DFT results

Calculations on the (001) surface of Ag [Fm-3m] (8.2 Å film) with revPBE yield a surface energy γ of 0.66 J m-2. When Ag (Fm-3m) is measured, the mean surface energy is 1.14 J/m² (crystal-vapor).
With PBEsol, we obtain for the (100) surface of columbite TiO2 (11.3 Å thick film) a surface energy γ of 1.31 J m-2. When TiO2 (rutile, P42/mnm) is measured, the mean surface energy is 2.2 J/m² (calorimetry).
Calculations on the (110) surface of half-Heusler YPtSb (11.5 Å thick film) with PET-OMAD-S (machine-learned potential) yield a surface energy γ of 1.28 J m-2.
With PBEsol, we obtain for the (10-10) surface of WN [P6_3/mmc] (7.3 Å thick film) a surface energy γ of 1.37 J m-2.
Calculations on the (010) surface of TlBS3 [P2_1/c] (11.8 Å thick film) with PBEsol yield a surface energy γ of 0.08 J m-2.
Calculations on the (11-20) surface of ordered ZnS0.2Se0.4Te0.4 [R3m] (4.1 Å thick film) with SevenNet-0+D3(BJ) (machine-learned potential) yield a surface energy γ of 0.40 J m-2.
With r2SCAN, we obtain for the (10-10) surface of wurtzite InN [P63mc] (6.2 Å film) a surface energy γ of 1.35 J m-2.
Calculations on the (001) surface of Ni3Sn2Sb2 [C2/m] (10.1 Å thick film) with r2SCAN (remark: doubtful: it includes the strain energy of another functional's geometry) yield a surface energy γ of 0.71 J m-2.
Calculations on the (101) surface of TaSi2 [I4/mmm] (9.1 Å thick film) with SevenNet-0 (machine-learned potential) yield a surface energy γ of 1.24 J m-2.
With EAM (force field), we obtain for the (0001) surface of hcp Al [P6_3/mmc] (11.7 Å thick film) a surface energy γ of 0.84 J m-2. As measured, Al (Fm-3m) has a mean surface energy of 0.98 J/m² (crystal-vapor).
Calculations on the (10-10) surface of YSc2N3 [P-3m1] (8.5 Å thick film) with PBEsol yield a surface energy γ of 3.14 J m-2.
With PBEsol, we obtain for the (110) surface of ZrTiSi4 [F222] (6.4 Å film) a surface energy γ of 2.25 J m-2.
Calculations on the (010) surface of ordered Rb0.5K0.5Re2As2 [C2/m] (7.9 Å thick film) with PBEsol (remark: doubtful: it includes the strain energy of another functional's geometry) yield a surface energy γ of 1.42 J m-2.
With TPSS, we obtain for the (100) surface of Sc5InN6 [C2/m] (4.8 Å thick film) (remark: doubtful: it includes the strain energy of another functional's geometry) a surface energy γ of 3.11 J m-2.
With r2SCAN, we obtain for the (110) surface of zinc-blende GaAs (22.0 Å thick film) (remark: doubtful: it includes the strain energy of another functional's geometry) a surface energy γ of 0.72 J m-2. In the lab, it shows a surface energy of 0.86 J/m² (zinc-blende, (110) face).
With PET-MAD-S 1.6 (machine-learned potential), we obtain for the (100) surface of TiNiSi2 [Pmn21] (5.7 Å film) a surface energy γ of 1.61 J m-2.
Calculations on the (101) surface of Zr2Ni [I4/mcm] (6.0 Å thick film) with EAM (force field) yield a surface energy γ of 1.90 J m-2.
With PBEsol, we obtain for the (100) surface of YAl3N4 [C2/m] (19.8 Å thick film) (remark: doubtful: it includes the strain energy of another functional's geometry) a surface energy γ of 2.17 J m-2.
Calculations on the (100) surface of AuTlSe2 [I-4m2] (5.5 Å thick film) with LDA (remark: doubtful: it includes the strain energy of another functional's geometry) yield a surface energy γ of 0.30 J m-2.
With PBE, we obtain for the (11-20) surface of InGaNAs [R3m] (5.6 Å thick film) (remark: doubtful: it includes the strain energy of another functional's geometry) a surface energy γ of 0.63 J m-2.
Calculations on the (100) surface of GeSiN2O [P2_1] (4.8 Å thick film) with MACE-MPA-0 (machine-learned potential) yield a surface energy γ of 1.51 J m-2.
Calculations on the (001) surface of Mg2ZnO3 [Immm] (13.6 Å thick film) with PBEsol (remark: doubtful: it includes the strain energy of another functional's geometry) yield a surface energy γ of 2.17 J m-2.
Calculations on the (010) surface of ordered NiGe0.5Si0.5 [P2_1/m] (3.4 Å thick film) with SevenNet-l3i5 (machine-learned potential) yield a surface energy γ of 0.96 J m-2.
Calculations on the (100) surface of Ag2NiSn [P4/nmm] (4.2 Å film) with PET-OMat-S (machine-learned potential) yield a surface energy γ of 0.81 J m-2.
Calculations on the (11-20) surface of Ag2GaSn [P-6m2] (6.5 Å thick film) with PBE yield a surface energy γ of 0.31 J m-2.
Calculations on the (100) surface of Fe2As [P4/nmm] (3.6 Å film) with MACE-MPA-0 (machine-learned potential) yield a surface energy γ of 1.12 J m-2.
With PET-OMat-S (machine-learned potential), we obtain for the (100) surface of rutile-type CrO2 (6.7 Å thick film) a surface energy γ of 1.23 J m-2.
With PBE, we obtain for the (100) surface of matlockite PbFCl [P4/nmm] (6.0 Å thick film) a surface energy γ of 0.34 J m-2.
Calculations on the (110) surface of cubic AlN [F-43m] (13.9 Å thick film) with MEAM (force field) yield a surface energy γ of 1.80 J m-2.
With PBEsol, we obtain for the (11-20) surface of KInS2 [R-3m] (7.8 Å thick film) a surface energy γ of 0.27 J m-2.
Calculations on the (110) surface of 3C-GaP (9.7 Å thick film) with PBE yield a surface energy γ of 0.75 J m-2. Measurements on it find a surface energy of 1.9 J/m² (zinc-blende, (110) face).
With PET-MAD-S 1.6 (machine-learned potential), we obtain for the (100) surface of Zr3Ga2 [P4/mbm] (3.6 Å thick film) a surface energy γ of 2.13 J m-2.